Calculated properties

Molybdenum-site vanadium in monoclinic MoSr2O5 in C2/m, no. 12 (site fraction 1/4) was studied in r2SCAN, where its a equals 12.63 Å, its cell parameter along the b axis equals 6.157 Å, its cell parameter along the c axis equals 7.111 Å, its ⟨d⟩ from the doped site to its 4 NNs equals 1.720 Å and its ΔV/V (per-atom volumes) equals -2.047 %.